DFT results

With r2SCAN+SOC, we obtain for intermetallic SrPd2Au4 (I4/mmm) a near-Fermi-level density of states (DOS, window half-width ≈ 0.2 eV) of 0.343 states/eV per atom.
With HISS, we obtain for Al2B (aluminum boride) (P-3m1) a near-Fermi-level density of states (DOS, window half-width ≈ 0.2 eV) of 0.212 states/eV per atom.
With SCAN, we obtain for intermetallic FeRu3Al4 (P4/mmm) a near-Fermi-level density of states (DOS, window half-width ≈ 0.2 eV) of 0.541 states/eV per atom, a spin polarization P close to the Fermi level of -8.44 % and a highest spin magnetic moment among all atomic sites of 2.287 Bohr magnetons.
With AM05, we obtain for intermetallic MgTiGa2 (P4/mmm) (under uniaxial strain of +1.6% in the [001] direction) a near-Fermi-level density of states (DOS, window half-width ≈ 0.2 eV) of 0.372 states/eV per atom, a ⟨v_F⟩ of 5.269 10⁵ m/s, an E(ε) − E(0) of 1.855 meV atom⁻¹ and a uniaxial normal stress (compression negative) of 2.405 GPa.
With HSE06, we obtain for δ-Al3Pd2 (-1% (11-20) biaxial strain) a near-Fermi-level density of states (DOS, window half-width ≈ 0.2 eV) of 0.205 states/eV per atom, an E(ε) − E(0) of 2.866 meV atom⁻¹ and an average in-plane stress (σ_xx + σ_yy)/2 (tensile > 0) of -2.946 GPa.
With r2SCAN, we obtain for intermetallic VNi (P2_1/m) (under uniaxial strain of -1.6% in the [010] direction) a near-Fermi-level density of states (DOS, window half-width ≈ 0.2 eV) of 1.167 states/eV per atom, a ⟨v_F⟩ of 2.588 10⁵ m/s, an E(ε) − E(0) of 2.972 meV atom⁻¹ and a uniaxial normal stress (compression negative) of -5.086 GPa.
Calculations on Al2BiSbTe4 (P2/m) (under 1 GPa) with TM yield a near-Fermi-level density of states (DOS, window half-width ≈ 0.2 eV) of 0.436 states/eV per atom.
With HISS, we obtain for intermetallic La4Lu (R-3m) (under 2 GPa) a near-Fermi-level density of states (DOS, window half-width ≈ 0.2 eV) of 1.121 states/eV per atom.
Calculations on intermetallic WAl5 (R32) (ε = +3.6% along [1-100], all other strain components zero) with HISS yield a near-Fermi-level density of states (DOS, window half-width ≈ 0.2 eV) of 0.228 states/eV per atom, an E(ε) − E(0) of 12.60 meV atom⁻¹ and a uniaxial normal stress (compression negative) of 6.876 GPa.
With LDA, we obtain for intermetallic Pd5Zn (Cmmm) a near-Fermi-level density of states (DOS, window half-width ≈ 0.2 eV) of 1.032 states/eV per atom.
Calculations on IrNiSi (P42/mmc) with PBEsol yield a near-Fermi-level density of states (DOS, window half-width ≈ 0.2 eV) of 0.426 states/eV per atom, a VRH shear modulus G of 80.31 GPa, a VRH-averaged elastic modulus E of 216.1 GPa, an elastic stiffness constant C11 of 322.4 GPa, an elastic stiffness constant C12 of 213.6 GPa and an elastic stiffness constant C13 of 156.9 GPa.
With r2SCAN, we obtain for SrSn (Cmcm) a near-Fermi-level density of states (DOS, window half-width ≈ 0.2 eV) of 0.399 states/eV per atom, a ⟨v_F⟩ of 4.120 10⁵ m/s, an intraband plasma frequency ω_p (isotropic average) of 2.520 eV and a ρ × λ (directional average) of 41.15 10⁻¹⁶ Ω m².
With WC, we obtain for half-Heusler BiErPt (-1% (001) biaxial strain) (remark: doubtful: the run may have ended in a false, metastable or unconverged electronic or spin state) a near-Fermi-level density of states (DOS, window half-width ≈ 0.2 eV) of 6.032 states/eV per atom, a ⟨v_F⟩ of 0.376 10⁵ m/s, a spin polarization P close to the Fermi level of -94.47 % and a highest spin magnetic moment among all atomic sites of 2.576 Bohr magnetons.
Calculations on WZr2TiN4 (tungsten zirconium titanium nitride) (Pmm2) with PBEsol yield a near-Fermi-level density of states (DOS, window half-width ≈ 0.2 eV) of 0.394 states/eV per atom, a VRH shear modulus G of 165.1 GPa, a VRH-averaged elastic modulus E of 418.3 GPa, a Poisson's ratio (Voigt–Reuss–Hill average) of 0.267, a polycrystalline P-wave velocity of 7.506 km/s and a speed of sound (shear waves, polycrystal) of 4.231 km/s.
Calculations on YRh2NiB (P4/mmm) with r2SCAN+rVV10 yield a near-Fermi-level density of states (DOS, window half-width ≈ 0.2 eV) of 0.059 states/eV per atom.
Calculations on Zr3HfN4 (zirconium hafnium nitride) (Pmm2) with r2SCAN yield a near-Fermi-level density of states (DOS, window half-width ≈ 0.2 eV) of 0.259 states/eV per atom.
With vdW-DF, we obtain for intermetallic NbCu2 (I4/mmm) (lattice fixed to that of NbPt2) a near-Fermi-level density of states (DOS, window half-width ≈ 0.2 eV) of 1.187 states/eV per atom and a ⟨v_F⟩ of 2.551 10⁵ m/s.
Calculations on In3AuAs4 (I-42m) with PBEsol yield a near-Fermi-level density of states (DOS, window half-width ≈ 0.2 eV) of 0.505 states/eV per atom, an elastic stiffness constant C11 of 56.50 GPa, an elastic stiffness constant C12 of 63.12 GPa, an elastic stiffness constant C13 of 54.62 GPa, an elastic stiffness constant C33 of 78.05 GPa and an elastic stiffness constant C44 of 17.44 GPa.
With r2SCAN, we obtain for Sn3Si2 (tin silicide) (R-3m) a near-Fermi-level density of states (DOS, window half-width ≈ 0.2 eV) of 0.029 states/eV per atom.
Calculations on intermetallic ScPt2Ag (P4/mmm) with WC+SOC (remark: doubtful) yield a near-Fermi-level density of states (DOS, window half-width ≈ 0.2 eV) of 0.325 states/eV per atom and a ⟨v_F⟩ of 3.673 10⁵ m/s.
Calculations on F2Fe2OPb2S2 (I4/mmm) (-1% (001) biaxial strain) with BEEF-vdW yield a near-Fermi-level density of states (DOS, window half-width ≈ 0.2 eV) of 0.347 states/eV per atom, a spin polarization P close to the Fermi level of -57.84 %, a highest spin magnetic moment among all atomic sites of 3.418 Bohr magnetons, an E(ε) − E(0) of 1.809 meV atom⁻¹ and an average in-plane stress (σ_xx + σ_yy)/2 (tensile > 0) of -1.572 GPa.
Calculations on AsBiLu2 (R-3m) with revTPSS yield a near-Fermi-level density of states (DOS, window half-width ≈ 0.2 eV) of 0.221 states/eV per atom and a ⟨v_F⟩ of 7.219 10⁵ m/s.
With AM05, we obtain for intermetallic YTi3 (P6_3/mmc) a near-Fermi-level density of states (DOS, window half-width ≈ 0.2 eV) of 1.244 states/eV per atom.
Calculations on CaYGaSi (calcium yttrium gallium silicide) (Amm2) with optB86b-vdW yield a near-Fermi-level density of states (DOS, window half-width ≈ 0.2 eV) of 0.658 states/eV per atom.
With optB88-vdW, we obtain for intermetallic TiAg3 (P6_3/mmc) (+1% (0001) biaxial strain) a near-Fermi-level density of states (DOS, window half-width ≈ 0.2 eV) of 1.025 states/eV per atom, a spin polarization P close to the Fermi level of 25.54 % and a highest spin magnetic moment among all atomic sites of 0.783 Bohr magnetons.
Calculations on intermetallic Y3Ni2CuAl3 (P-62m) with LDA yield a near-Fermi-level density of states (DOS, window half-width ≈ 0.2 eV) of 0.686 states/eV per atom.
Calculations on intermetallic Nb2WMo (Cmm2) with optB88-vdW yield a near-Fermi-level density of states (DOS, window half-width ≈ 0.2 eV) of 0.664 states/eV per atom and a ⟨v_F⟩ of 6.165 10⁵ m/s.
Calculations on intermetallic NbCo4Al (F-43m) with SG4 yield a near-Fermi-level density of states (DOS, window half-width ≈ 0.2 eV) of 1.226 states/eV per atom, a VRH shear modulus G of 102.0 GPa, a VRH-averaged elastic modulus E of 268.1 GPa, an elastic stiffness constant C11 of 349.4 GPa, an elastic stiffness constant C12 of 185.0 GPa and an elastic stiffness constant C44 of 117.9 GPa.
With vdW-DF3-opt2, we obtain for Cu2GeHgSe2Te2 (Fmm2) (-0.8% (010) biaxial strain) a near-Fermi-level density of states (DOS, window half-width ≈ 0.2 eV) of 0.095 states/eV per atom.
With r2SCAN+SOC, we obtain for RhPtSi (rhodium platinum silicide) (F-43m) a near-Fermi-level density of states (DOS, window half-width ≈ 0.2 eV) of 0.321 states/eV per atom.
With WC, we obtain for intermetallic FePdCu2 (P4mm) a near-Fermi-level density of states (DOS, window half-width ≈ 0.2 eV) of 0.598 states/eV per atom, a ⟨v_F⟩ of 4.265 10⁵ m/s, a spin polarization P close to the Fermi level of -45.27 % and a highest spin magnetic moment among all atomic sites of 2.836 Bohr magnetons.
With LDA, we obtain for intermetallic PdCu4Sn (F-43m) a near-Fermi-level density of states (DOS, window half-width ≈ 0.2 eV) of 0.477 states/eV per atom.